First-principles data

Compound & System & Theory & net spin magnetization of the cluster by Hirshfeld partitioning [μB] \\
\hline
clean GaN(10$\bar{1}$0) surface with an adsorbed Ni_4 cluster & most stable structure that is 3D or stands on the surface & r²SCAN+rVV10 & 3.6 \\